r2SCAN on r2SCAN+rVV10 geometries run on amorphous SiO2 with 4.1 Si-CH3 per nm², surface C atom (bonded to 3 H, and to C of the adsorbate; 1.8 Å below the adsorbate-free surface's top heavy atom) beside reacted benzaldehyde (turned into C8H9O (with CH3 from the slab, on Si)), coverage 0.69 per nm² (remark: one small patch, and a learned potential made the glass; other products may be lower) finished: ground-state Bader charge of C = 0.03 e, C Bader charge (core-hole state, incl. hole charge) = -1.09 e
r2SCAN on r2SCAN+rVV10 geometries run on bare Ru(0001) surface, C atom (in C10H9Ru; bonded to H and 2 C, and to 2 Ru of the surface; one of 2 alike) of reacted RuCp2 (split into C10H9Ru (on Ru) and H (on Ru)), coverage 0.99 per nm² (remark: other products may be lower) finished: ground-state Bader charge of C = -0.22 e, C Bader charge (core-hole state, incl. hole charge) = -1.13 e, number of electrons gained by the adsorbate on core-hole formation from Bader analysis, which overestimates the charge transfer = 0.91